Simulation summary

Formula	Case	Functional	Remark	Result
N2H4(ad) → 2 NH2(ad) on Ir(211) (CH2CHCH2 precoverage: 1.8 nm⁻²)	1.09 nm² cell	RPBE//rev-vdW-DF2	not checked against measurements	reaction energy with each species adsorbed separately -2.62 eV
decomposition of surface-bound HCOOH to surface-bound COOH and H on Ru(0001) with 2.9 coadsorbed CH2CHCH2 per nm²	1.02 nm² cell	rev-vdW-DF2	not checked against measurements	reaction energy with each species adsorbed separately -0.81 eV
RhCl(PF3)2* dissociation to Rh(PF3)2* + Cl* at the (100) surface of rhodium	-	r2SCAN+rVV10//rev-vdW-DF2	this method puts whole depositions too far uphill; a bond is so stretched that an adsorbate may be little more than its pieces; a ligand is bound by another atom than usual	reaction energy with each species adsorbed separately -0.57 eV
H loss from cyclo[C(CHCH)CHCHCHCH]* to the surface, giving cyclo[C(CHC)CHCHCHCH]* + H*, on Al/Ru-terminated RuAl(110)	-	RPBE//rev-vdW-DF2	not checked against measurements	reaction energy with each species adsorbed separately -0.02 eV
*Hf(NH3)F → *Hf(NH2)F + *H on the Hf/N-terminated HfN(100) facet	-	rev-vdW-DF2	this method puts whole depositions too far uphill	reaction energy with each species adsorbed separately -1.78 eV
N2H4(a) → NH2NH(a) + H(a) on the Mo(321) surface with a preadsorbed bromine density of 6.3 atoms/nm²	1.11 nm² cell	rev-vdW-DF2	not checked against measurements	reaction energy with each species adsorbed separately -0.86 eV
(2×1)-reconstructed Si(100) surface with each dimer atom capped by a single H	etch step (*Si)2(*SiH)Si• + Cl2(g) → (*Si)2(*SiH)SiCl + Cl(g) (the dangling bond taking Cl from Cl2), 1.18 nm² cell	RPBE//r2SCAN+rVV10	not checked against measurements; other bonds change too; without the halogen atom's spin-orbit coupling	relative energy of the separated products (separated reactants = 0) -1.32 eV; ΔE (separated reactants → adsorbed products) -2.66 eV
the reaction SiHBr2* → SiHBr* + Br* on W(110)	-	optB88-vdW//rev-vdW-DF2	not checked against measurements	reaction energy with each species adsorbed separately -1.02 eV
the reaction CH2OH* → CHOH* + H* on Al-terminated NiAl(100)	-	optB88-vdW//rev-vdW-DF2	not checked against measurements	reaction energy with each species adsorbed separately 0.21 eV
amorphous SiO2 with a surface OH density of 4.1 nm⁻²	reaction O-H* + O-Nb(OEt)4* → (O)2Nb(OEt)3* + EtOH (later ligand exchange; following O-H* + Nb(OEt)5 → O-Nb(OEt)4* + EtOH; the grafted Nb is bonded to one O and one OH of the surface), 1.45 nm² cell	RPBE//r2SCAN+rVV10	not checked against measurements; one patch of a glass that a learned potential made	reaction energy to the separated products -0.06 eV; E_rxn to the separated products, at the best site found 0.15 eV; surface reaction energy before desorption of the gaseous product -0.42 eV; E_des of the gas-phase product 0.36 eV
surface reaction cyclo[CH2CH2CH2CH2CH2CH2CH2CH](ads) → cyclo[CH2CH2CH2CH2CH2CH2CHCH](ads) + H(ads) on Pt(111)	-	optB88-vdW//rev-vdW-DF2	not checked against measurements	reaction energy with each species adsorbed separately -0.31 eV
bare GaSb(110)	etch step *Ga + *SbH2 + HF(g) → *Ga-F + SbH3(g) (HF turning SbH2 into SbH3; once the site has reacted with 2 HF), 1.58 nm² cell	RPBE//r2SCAN+rVV10	not checked against measurements; other bonds change too; the reference surface relaxed to a lower form	reaction energy from the separated reactants to the separated products, at the best site found -0.07 eV